Computed values

With GAM, we obtain for Cs2SiH6 (Fm-3m) an elastic stiffness constant C44 of 7.81 GPa, a νH of 0.287, a longitudinal acoustic velocity (polycrystalline average) of 2.969 km s⁻¹, a speed of sound (shear waves, polycrystal) of 1.623 km s⁻¹ and a θD from the mean sound velocity of 204.6 K.

Calculations on MgPd5Sn (P4/mmm) with PET-OMat-S (machine-learned potential) yield an elastic stiffness constant C44 of 62.80 GPa, a νH of 0.354, a longitudinal acoustic velocity (polycrystalline average) of 4.302 km s⁻¹, a speed of sound (shear waves, polycrystal) of 2.043 km s⁻¹ and a θD from the mean sound velocity of 264.1 K.

With MACE-MPA-0 (machine-learned potential), we obtain for LaGdBiO2 (P4/mmm) an elastic stiffness constant C44 of 18.93 GPa, a νH of 0.305, a longitudinal acoustic velocity (polycrystalline average) of 3.433 km s⁻¹, a speed of sound (shear waves, polycrystal) of 1.817 km s⁻¹ and a θD from the mean sound velocity of 214.3 K.

Calculations on Rb2UF6 (P-62m) with SevenNet-0 (machine-learned potential) yield an elastic stiffness constant C44 of 12.23 GPa, a νH of 0.323, a longitudinal acoustic velocity (polycrystalline average) of 3.454 km s⁻¹, a speed of sound (shear waves, polycrystal) of 1.765 km s⁻¹ and a θD from the mean sound velocity of 226.6 K.

With r²SCAN, we obtain for ScTaMoIr (F-43m) an elastic stiffness constant C44 of 77.95 GPa, a νH of 0.311, a longitudinal acoustic velocity (polycrystalline average) of 5.047 km s⁻¹, a speed of sound (shear waves, polycrystal) of 2.644 km s⁻¹ and a θD from the mean sound velocity of 345.9 K.

Calculations on Co2NiMoO6 (R3) with SevenNet-0 (machine-learned potential) yield an elastic stiffness constant C44 of 43.59 GPa, a νH of 0.359, a longitudinal acoustic velocity (polycrystalline average) of 5.896 km s⁻¹, a speed of sound (shear waves, polycrystal) of 2.765 km s⁻¹ and a θD from the mean sound velocity of 419.5 K.

With PET-OMat-S (machine-learned potential), we obtain for ScMnNS (P4/mmm) an elastic stiffness constant C44 of 54.77 GPa, a νH of 0.192, a longitudinal acoustic velocity (polycrystalline average) of 6.742 km s⁻¹, a speed of sound (shear waves, polycrystal) of 4.163 km s⁻¹ and a θD from the mean sound velocity of 573.0 K.

Calculations on V3CdN2 (P63/mmc) with SevenNet-0 (machine-learned potential) yield an elastic stiffness constant C44 of 13.05 GPa, a νH of 0.440, a longitudinal acoustic velocity (polycrystalline average) of 4.703 km s⁻¹, a speed of sound (shear waves, polycrystal) of 1.534 km s⁻¹ and a θD from the mean sound velocity of 229.0 K.